[rev-vdW-DF2] TaW3S5Te3 [P3m1], -2.25% biaxial strain in the (0001) plane, other dimensions held: density of states within about 0.4 eV of the Fermi level = 0.271 states/eV per atom, energy relative to the unstrained cell = 16.08 meV/atom, mean in-plane stress, positive in tension = -5.670 GPa
[r²SCAN] zirconium titanium silicide Zr3Ti2Si3 [No. 63], -1% (100) biaxial strain: density of states within about 0.4 eV of the Fermi level = 0.744 states/eV per atom
[MS1] P [Pa-3], at 3 GPa (remark: doubtful): density of states within about 0.4 eV of the Fermi level = 0.318 states/eV per atom
[GGA-PBEsol] Ta-V-Co compound Ta5VCo10 [No. 71], -1.5% (001) biaxial strain: density of states within about 0.4 eV of the Fermi level = 0.966 states/eV per atom, largest spin moment on one atom = 0.000 μB, mean in-plane stress, positive in tension = -5.782 GPa
[WC] Pd-Au-Tl compound Pd2AuTl [No. 221]: density of states within about 0.4 eV of the Fermi level = 0.436 states/eV per atom
[AM05] Ta-Nb-Mo-Co compound TaNb2MoCo8 [No. 156]: density of states within about 0.4 eV of the Fermi level = 1.558 states/eV per atom, spin polarisation near the Fermi level = -12.13 %, largest spin moment on one atom = 1.121 μB
[LAK] Ni-Pd-Cu-Sn compound Ni2Pd4Cu3Sn3 [No. 156]: density of states within about 0.4 eV of the Fermi level = 0.451 states/eV per atom
[r²SCAN] tungsten boride WB2 [No. 191], lattice fixed to that of MnB2: density of states within about 0.4 eV of the Fermi level = 0.329 states/eV per atom
[r²SCAN] Pb2GeTe4 [No. 11]: density of states within about 0.4 eV of the Fermi level = 0.197 states/eV per atom
[r²SCAN] vanadium palladium telluride VPd5Te [No. 123], +1.5% strain applied along the [001] axis: density of states within about 0.4 eV of the Fermi level = 0.724 states/eV per atom, largest spin moment on one atom = 1.887 μB
[vdW-DF2] HfTiPd2Ni2Al2 [No. 31]: density of states within about 0.4 eV of the Fermi level = 0.687 states/eV per atom
[TM] Pt4Ni3PdAu4Ga4 [No. 107]: density of states within about 0.4 eV of the Fermi level = 0.362 states/eV per atom